RPBE//rev-vdW-DF2 predicts that the reaction cyclo[CCCH2CH2CHCHCH2CH]* + O* → cyclo[CCCH2CH2CCHCH2CH]* + OH* on Ru(0001) (remark: not checked against measurements) has a reaction energy relative to isolated adsorbed species, without coadsorbate interactions of 0.59 eV. HSE06-D3//r²SCAN+rVV10 predicts that Hf(NMe2)4 adsorbed on fluorinated β-Ga2O3(010), with 2.9 terminal F and 8.7 bridging F per nm² (coverage 0.73 per nm², intact) (remark: not checked against measurements; the surface is metastable, as it has a lower form; a bond of the surface opens) has an Ead (negative values indicate attraction to the surface) of -3.79 eV. harmonic transition-state theory on RPBE//rev-vdW-DF2 predicts that the reaction Ti(Cp)* → Ti* + (Cp)* on Si-terminated C54-TiSi2(111) has a base-10 logarithm of the forward reaction rate constant in s⁻¹ at 200 °C of -11.9, a base-10 logarithm of the forward reaction rate constant in s⁻¹ at 300 °C of -7.6 and a base-10 logarithm of the forward reaction rate constant in s⁻¹ at 400 °C of -4.5. rev-vdW-DF2 predicts that an N,N'-dimethylacetamidinate (Me-amd) adlayer on Al/Sc-terminated Al3Sc(111) (2.03 nm² cell, Me-amd: N,N'-dimethylacetamidinate) has a Φ at 2.0 adsorbates per nm² of 3.23 eV, a mean net charge per adsorbate from Bader analysis, coverage 2.0 per nm² of -1.92 e, a Φ at 2.5 adsorbates per nm² of 2.73 eV, a mean net charge per adsorbate from Bader analysis, coverage 2.5 per nm² of -1.49 e, a Φ at 3.0 adsorbates per nm² of 2.54 eV and a mean net charge per adsorbate from Bader analysis, coverage 3.0 per nm² of -1.38 e. CCSD(T)//PBE0-D3(BJ) predicts that the gas-phase reaction Hf(NMe2)3(OSiH3) → Hf(NMe2)2(OSiH3) + NMe2 (remark: not checked against measurements) has a bond dissociation enthalpy at 298 K of 396.6 kJ mol⁻¹. r²SCAN gives interstitial C at the asymmetric 40.5° grain boundary (5 -14 3)/(-5 -13 6) (Σ23) in bcc Mo (site ranked 52 of 82 from the most stable by a learned potential, 0.66 solute atoms per nm²) a nearest-neighbor C-Mo distance (shortest) of 1.99 angstrom, a Bader charge on the carbon solute of -1.58 e and a C solute Voronoi volume of 9.3 Å3. harmonic transition-state theory on RPBE//rev-vdW-DF2 gives the surface reaction AlH(CH3)2F(ads) + IrF5(ads) → Ir(CH3)F5(ads) + AlH(CH3)F(ads) on Al/Ir-terminated IrAl(110) (remark: a bond is so stretched that an adsorbate may be little more than its pieces; the barrier may be far too high, as the path may not begin at the reactant's lowest pose; only an estimate, as no saddle converged) a log10 of the forward rate constant in s⁻¹ at 200 °C, per site at unit coverages of -10.0, a log10 of the forward rate constant in s⁻¹ at 300 °C, per site at unit coverages of -5.7, a log10 of the forward rate constant in s⁻¹ at 400 °C, per site at unit coverages of -2.7 and a common logarithm of the rate constant of the back reaction in s⁻¹ per site, at 300 °C and unit coverages of -4.1. r²SCAN+rVV10 gives wurtzite AlN co-doped with Be (25% of cation sites) and Si (25% of cation sites) (stress-free, one quasi-random Al24Be12Si12N48 cell) an average Born dynamical charge of N transverse to the c axis of -2.51 e and an average Born effective charge of N along the c axis of -2.64 e.